Simulation summary

Within DFT (LDA), a neutral Te vacancy in Ti3Te2 (space group I4/mmm) (45-atom cell, Ti-rich) (remark: doubtful: it includes the strain energy of another functional's geometry) is found to have a formation energy E_f of 1.4 eV.

Within DFT-PBEsol, the Si_{Au}^{0} defect (site 4 of 4) in Ca3Au8Si3 (space group P-1, #2) (28-atom cell, from the pure elements) is found to have a formation energy E_f of 0.7 eV.

A neutral Hg vacancy in CdHg2S3 (space group C2) (24-atom cell, from the pure elements) was studied in r2SCAN+SOC (remark: doubtful: it includes the strain energy of another functional's geometry), where its formation energy E_f equals 2.1 eV.

A neutral Ga-on-In antisite in InGa3P3Sb (space group Pm) (32-atom cell, from the pure elements) was studied in r2SCAN+rVV10 (remark: doubtful: it includes the strain energy of another functional's geometry), where its formation energy E_f equals -0.4 eV.

Within DFT-r2SCAN, the V_{P}^{0} defect in Rb2NaP (space group P6_3/mmc, #194) (32-atom cell, from the pure elements) is found to have a formation energy E_f of 2.9 eV.

The Sc_{Al}^{0} defect in Mg3Sc4Al (space group P4/mmm, #123) (32-atom cell, from the pure elements) was studied in PET-OMat-S (machine-learned potential), where its formation energy E_f equals 1.3 eV.

The C_{Mo}^{0} defect in MoSiC2 (space group R3m, #160) (28-atom cell, from the pure elements) was studied in revTPSS (remark: doubtful: it includes the strain energy of another functional's geometry), where its formation energy E_f equals 1.9 eV.

The Cu_{Al}^{0} defect (next to 11 Al, 2 Cu and 2 Ru) in RuIrCu2Al8 (space group C222, #21) (36-atom cell, from the pure elements) was studied in r2SCAN+SOC (remark: doubtful: it includes the strain energy of another functional's geometry), where its formation energy E_f equals 1.0 eV.

Within r2SCAN+SOC, the V_{N}^{0} defect (next to 3 Nb and 3 Ti) in TiNb3C2N2 (space group R3m, #160) (32-atom cell, from the pure elements) is found to have a formation energy E_f of 2.1 eV.

The V_{In}^{0} defect (next to 4 As) in ordered InAs0.8Sb0.2 (space group Cm, #8) (30-atom cell, from the pure elements) was studied in DFT-PBEsol (remark: doubtful), where its formation energy E_f equals 3.1 eV.

Within mBEEF, the V_{Ca}^{0} defect in CaTcF6 (space group Fm-3m, #225) (32-atom cell, from the pure elements) (remark: doubtful: it includes the strain energy of another functional's geometry) is found to have a formation energy E_f of 7.6 eV.

A neutral Ga vacancy (site 1 of 3) in Ba4Ga3Ge (space group Pmm2) (32-atom cell, from the pure elements) was studied in DFT-HSE06 (remark: doubtful: it includes the strain energy of another functional's geometry), where its formation energy E_f equals 1.1 eV.

Within DFT (LDA), the B_{i}^{0} defect in La2AgSi2 (space group P4/mbm, #127) (30-atom cell, from the pure elements) (remark: doubtful: it includes the strain energy of another functional's geometry) is found to have a formation energy E_f of 0.4 eV.

Within DFT-r2SCAN, the O_{i}^{0} defect in SrAuAs (space group P-6m2, #187) (36-atom cell, from the pure elements) is found to have a formation energy E_f of -2.4 eV.

Within MACE-MPA-0 (machine-learned potential), the V_{Ni}^{0} defect (next to 4 Fe, 4 Mn and 4 Ni) in Mn2Fe3Ni3 (space group P4mm, #99) (32-atom cell, from the pure elements) is found to have a formation energy E_f of 1.8 eV.

The La_{Zr}^{0} defect (site 2 of 2) in La4Zr3O12 (space group R-3, #148) (38-atom cell, from the pure elements) was studied in BLYP (remark: doubtful: it includes the strain energy of another functional's geometry), where its formation energy E_f equals 4.2 eV.

The H_{i}^{0} defect in AcZnPO (space group R-3m, #166) (32-atom cell, from the pure elements) was studied in DFT-PBEsol, where its formation energy E_f equals 1.3 eV.

Within PET-OMat-S (machine-learned potential), a neutral Te vacancy (next to 2 Cd and 2 Zn) in Cd5ZnSe4Te2 (space group Cm) (36-atom cell, from the pure elements) is found to have a formation energy E_f of 2.4 eV.

Within DFT-r2SCAN, the Y_{Al}^{0} defect in YCu3Al2 (space group P6/mmm, #191) (54-atom cell, from the pure elements) is found to have a formation energy E_f of 2.0 eV.

Within DFT-HSE06, a neutral Ge vacancy (site 5 of 7) in Ge7Si5 (space group Pm) (24-atom cell, Ge-rich) (remark: doubtful: it includes the strain energy of another functional's geometry) is found to have a formation energy E_f of 3.5 eV.

The Y_{i}^{0} defect in YRu6As4 (space group P-6m2, #187) (33-atom cell, from the pure elements) was studied in DFT-r2SCAN, where its formation energy E_f equals 5.4 eV.

Within DFT-r2SCAN, the Ga_{i}^{0} defect in Ti3GaC (space group Pm-3m, #221) (40-atom cell, from the pure elements) is found to have a formation energy E_f of 4.0 eV.

A neutral Si vacancy in Ti5GaSi2 (space group I4/mcm) (32-atom cell, from the pure elements) was studied in DFT-HSE06 (remark: doubtful: it includes the strain energy of another functional's geometry), where its formation energy E_f equals 3.3 eV.

The C_{i}^{0} defect in ordered HfTa1.5Nb0.5C3 (space group P-1, #2) (24-atom cell, from the pure elements) was studied in DFT-HSE06 (remark: doubtful: it includes the strain energy of another functional's geometry), where its formation energy E_f equals 5.5 eV.